Calculated properties

When TcPt3O6 (Cmmm) (-3% biaxial strain in the (010) plane) is calculated with r2SCAN meta-GGA, the a is 6.541 Å, the length of lattice vector b is 10.12 Å, the length of lattice vector c is 3.323 Å, the calculated density is 11.77 g cm⁻³, the nearest-neighbor distance averaged over all atoms is 2.006 Å and the shortest O–neighbor distance in the first coordination shell is 1.964 Å.

When HfTiNbGe (P4mm) is calculated with PET-MAD-S 1.6 (machine-learned potential), the volume is 18 A^3/atom.

When CoVO4 (No. 65) is calculated with BLYP (remark: doubtful), the mean density of states in a window of roughly ±0.2 eV centred on EF is 0.497 states/eV per atom.

When NbWMo2 (No. 225) is calculated with r2SCAN meta-GGA, the E_f is -0.1 eV/atom.

When In4Al2Sb3As3 (P-4m2) (+2.4% biaxial strain in the (001) plane, other dimensions held) is calculated with M08-HX, the calculated VBM–CBM gap is 2.4 eV.

We ran GW (G₀W₀@PBEsol) on MgAu2Ga (No. 225) (+2.4% biaxial strain in the (001) plane) (remark: doubtful) and found that its mean Fermi velocity ⟨vF⟩ is 11.76 10⁵ m/s.

When Sc2Pd4ZnIn (No. 5) is calculated with PET-OMAD-S (machine-learned potential), the bulk elastic modulus is 128 GPa.

We ran HSE06 hybrid DFT on V6NiP (No. 200) and found that its total magnetic moment per atom is 0.5 μB/atom.

We ran DFT-LDA on Ru3Co2Al5 (No. 166) and found that its calculated VBM–CBM gap is 0.0 eV.

We ran DFT (PBEsol) on B1 RbF (+2% uniaxial strain along [001], other dimensions held) and found that its nearest-neighbor distance averaged over all atoms is 2.805 Å, its shortest Rb–neighbor distance in the first coordination shell is 2.805 Å and its longest Rb bond length in the first coordination shell is 2.861 Å.

We ran r2SCAN meta-GGA on Li3AcAs2 (No. 164) and found that its calculated VBM–CBM gap is 1.0 eV.

We ran DFT (PBEsol) on Rb2KNaCu2Sb2 (No. 6) (on the lattice of Rb2KNaCu2As2) and found that its calculated Eg^dir is 1.241 eV.

When Mg2Hg5S5Se2 (No. 8) is calculated with r2SCAN meta-GGA, the volume is 26 A^3/atom.

We ran PET-OMat-S (machine-learned potential) on TaAu2Cu (No. 123) and found that its bulk elastic modulus is 154 GPa.

When CdMgSe2 (Cmc21) is calculated with TM, the directionally averaged hole effective mass (harmonic mean) is 0.469 m_0.

We ran DSH on Xe (Im-3m) (+3.6% shear strain between [001] and [110]) and found that its calculated VBM–CBM gap is 10.2 eV. When unstrained Xe (solid) is measured, the band gap is 9.3 eV (at normal density).